Simulation summary

Calculations on ordered Ga0.5Al0.5S (R3m) with r2SCAN+rVV10 yield a computed smallest direct gap of 2.82 eV. With r2SCAN, we obtain for V3AlB8 (P-6m2) a magnetization M of 0.00 μB per atom. With r2SCAN, we obtain for BaSr3In6Ga2Ge15 (R3) (temperature: 300) a max. principal κ_L (300 K, BTE, r2SCAN) of 0.29 W m-1 K-1, a mean κ_lat at 300 K with no phonon–isotope scattering (r2SCAN phonon BTE) of 0.29 W m-1 K-1, a four-phonon contribution to the total scattering rate of heat-carrying phonons at 300 K (BTE, r2SCAN) of 17.4 %, a phonon mean free path at 50% cumulative lattice thermal conductivity at 300 K (BTE, r2SCAN) of 2.0 nm, a lattice thermal conductivity along the a axis at 300 K from the Boltzmann transport equation with r2SCAN of 0.29 W m-1 K-1 and a lattice thermal conductivity along the b axis at 300 K (BTE, r2SCAN) of 0.29 W m-1 K-1. Calculations on Na2LiTaNb2O6 (R3m) with HSE06 yield a computed electronic band gap of 2.09 eV. Calculations on NiSi3P4 (Pmc21) with r2SCAN yield a calculated density of 3.20 g/cm^3, an E_compound − E_competing phases of 5 meV/atom and a cohesive energy per atom of 4.32 eV/atom. With r2SCAN+rVV10, we obtain for RhIrS3 (R-3) a computed electronic band gap of 1.01 eV. With r2SCAN, static, by perturbation theory, we obtain for SrHfV2MoO11 (Cc) a powder-averaged static SHG coefficient of 7.28 pm/V and a maximum static SHG coefficient for parallel polarizations of 12.00 pm/V. With r2SCAN, we obtain for Zr2BeBN (R3m) a bulk modulus B of 211 GPa. Calculations on Cr16O25 (P-3) with r2SCAN+U yield a calculated density of 4.65 g/cm^3 and an E_compound − E_competing phases of 41 meV/atom. With r2SCAN, we obtain for Be2NiO3 (P-4m2) an ε_∞ (r2SCAN) of 6.40. Calculations on La2FeInO6 (C2/m) with r2SCAN+U yield a shear modulus μ of 63 GPa and a modulus of elasticity of 169 GPa. Calculations on Gd8W7Mo5O48 (P1) with r2SCAN yield a cell volume per atom of 22.9 Å³ per atom. With r2SCAN+rVV10, we obtain for PbGeTeSe (Pmn21) a magnetization M of 0.00 μB per atom. Calculations on Cu64O (Amm2) with r2SCAN yield a ΔH_f of 0.01 eV/atom. Calculations on TlBa3N3 (P63/m) with r2SCAN yield a magnetization M of 0.00 μB per atom. Calculations on Na2CaAu2 (P42/mnm) with r2SCAN yield a ΔH_f of -0.47 eV/atom. Calculations on Pb2TeS (Pmn21) (temperature: 900, bands: hse06, carriers: holes, doping: 19) with strained cells' levels (r2SCAN, without spin-orbit coupling) yield a hole deformation potential of 3.8 eV. Calculations on the Na4YSb3Se8(10-14) surface (R-3m) with r2SCAN yield a surface energy of 0.34 J/m^2. With r2SCAN, we obtain for the AgAlSeS(010) surface (Cc) a surface energy of 0.47 J/m^2. Calculations on ordered W0.875Mo0.125Te2 (P-6m2) (temperature: 900, bands: hse06, carriers: electrons, doping: 19) with strained cells' levels (r2SCAN, without spin-orbit coupling) yield an electron deformation potential of 1.9 eV. With r2SCAN+rVV10, we obtain for Mg5OS4 (P3m1) a calculated density of 2.63 g/cm^3, an E_compound − E_competing phases of 160 meV/atom and a cohesive energy per atom of 4.23 eV/atom. Calculations on CaZnSb2 (I4/mmm) with r2SCAN yield a cell volume per atom of 25.9 Å³ per atom. With r2SCAN, we obtain for TaMo2S6 (Cmcm) a bulk modulus B of 44 GPa. Calculations on Cu2O (Pn-3m) (element: Cu) with harmonic phonons in HSE06 (as a correction to r2SCAN's) yield a lowest HSE06 optical phonon frequency at Γ (negative if imaginary) of 91 1/cm, a HSE06 highest zone-center phonon frequency without the non-analytical correction of 626 1/cm, a minimum phonon frequency over cell-doubling q-points from HSE06 (negative values denote imaginary frequencies) of 49 1/cm, a wavenumber of the largest imaginary mode at the HSE06 level (written as negative, 0 if absent) of 0 1/cm, a maximum phonon frequency (HSE06) of 651 1/cm and a HSE06 mean phonon frequency ⟨ω⟩ of 271 1/cm. In the lab, it shows a highest zone-centre phonon of 79 meV (Γ4- (Γ15-) mode). With r2SCAN, we obtain for Cd5GeAs2S4 (P-4m2) a magnetization M of 0.00 μB per atom. With G₀W₀@r2SCAN, we obtain for Zn2Sc3SbS8 (R-3m) (start: r²SCAN, carriers: holes) a G0W0 hole effective mass along the lightest direction of 0.38 m0, a maximum directional hole effective mass (G₀W₀) of 1.19 m0, an assured m*_DOS,h (G₀W₀) of 3.57 m0, a G0W0 Fermi surface complexity factor for holes of 11.5 and an assured hole complexity factor (G0W0) of 11.5. With r2SCAN+U, we obtain for LiSr2UO4N (Cmme) a calculated density of 6.05 g/cm^3. With r2SCAN, we obtain for SmReCo (Imma) a calculated density of 12.32 g/cm^3 and a density of states at the Fermi energy of 0.82 per eV per atom. With DD-RSH-CAM with spin-orbit coupling, we obtain for AgMgBeAlTe4 (I-4) a computed minimum direct energy gap less the fundamental gap with the dielectric-dependent range-separated hybrid DD-RSH-CAM of 0.00 eV. Calculations on ScPb6As7 (R-3) with revTPSS yield a cell volume per atom of 25.4 Å³ per atom. With harmonic phonons in HSE06 (as a correction to r2SCAN's), we obtain for V2Ru4ZnSn (P4/mmm) (element: Sn) a 1D u_rms (Sn, 0 K, HSE06) of 0.0296 Å and a 1D u_rms (Sn, 298 K, HSE06) of 0.054 Å. With r2SCAN, we obtain for NaLaPt2O6 (P21/m) a cell volume per atom of 12.1 Å³ per atom.